Simulation summary

According to r2SCAN on HSE06 geometries, the point defect Pd_{Si} in 4H-silicon carbide (4H polytype, charge -1, spin 3/2, on the hexagonal site of Si, about C3v symmetry, nucleus: Pd with 4 C at 2.08 to 2.09 Å, part of the defect and with the most spin) has an integrated spin magnetization in the atom's Voronoi volume of 0.966 electrons.

According to r2SCAN on HSE06 geometries, the Ti_{Hf}-H_{i} complex in HfO2 (hafnium oxide) in Pca2_1 (charge -2, spin 1/2, about C1 symmetry, nucleus: Hf with 7 O at 2.02 to 2.30 Å, 3.72 Å from the atom with the most spin) (remark: the electron may be partly the host's own) has an integrated spin magnetization in the atom's Voronoi volume of 0.003 electrons.